Calculated properties

Within r2SCAN+rVV10, the reaction La-O-H* + LaCp3 → La-O-La(C5H5)2* + CpH (next cycle's ligand exchange; following O-H* + LaCp3 → O-La(C5H5)2* + CpH and then O-La(C5H5)2* + H2O → O-La(C5H5)(OH)* + CpH and then O-La(C5H5)(OH)* + H2O → O-La(OH)2* + CpH; the grafted La is bonded to two O and two OH of the surface) on α-cristobalite SiO2(101) surface with 4.9 single silanol groups/nm² (1.63 nm² cell) (remark: the reference surface relaxed to a lower form; the starting fragment isn't quite the equation's) is found to have a theoretical gap of the thin slab with its surface states (before the step) of 5.62 eV, a theoretical gap of the thin slab with its surface states (at the transition state) of 3.55 eV and a theoretical gap of the thin slab with its surface states (after the step, with any gaseous product gone) of 4.06 eV.